orthorhombic GaPdHo in Pnma | r2SCAN | unsigned quadrupole coupling constant (QCC) of Ga: 30.5 MHz | highest zero-field quadrupole resonance frequency of the Ga nuclei: 15.3 MHz
orthorhombic Cu5Si2 in Cmcm | r2SCAN | unscreened Drude plasma energy: 7.63 eV | lowest unscreened intraband plasma energy over electric-field directions: 5.79 eV | lowest plasmon energy ħω_pl: 17.30 eV | plasmonic FOM (−Re ε/Im ε) at 633 nm: 3.1 | total solar absorptance of an opaque surface: 21 % | luminous transmittance T_lum for a 10 nm thin film: 51 %
orthorhombic Zn2MgBa in Pnma | r2SCAN | average QTAIM atomic volume of Ba: 30.9 Å^3 | average QTAIM atomic volume of Mg: 12.3 Å^3 | average QTAIM atomic volume of Zn: 32.1 Å^3
NbV2S in Cmcm | r2SCAN | average partial charge on niobium by Bader partitioning: 0.59 e | average partial charge on vanadium by Bader partitioning: 0.56 e | average partial charge on sulfur by Bader partitioning: -1.71 e
monoclinic KSb5S8 in Pc | r2SCAN+rVV10 | sulfur 3p band centre (filled states only, valence band top at zero): -2.40 eV
orthorhombic Au5Pd5Ca2 in Pmmm | r2SCAN | electronic density of states at the Fermi level N(E_F): 0.34 per eV per atom
tetragonal Cu2YbGe2 in I4/mmm | r2SCAN | V/N: 17 Å3/atom
monoclinic BeAgCsF4 in P21/m | r2SCAN shifted to the HSE06 gap | n(0): 1.53 | high-frequency dielectric constant ε_∞: 2.33 | index of refraction n for 589 nm light: 1.54 | optical anisotropy Δn in the long-wavelength limit: 0.010 | refractive-index anisotropy at 589 nm: 0.012 | reciprocal dispersive power: 71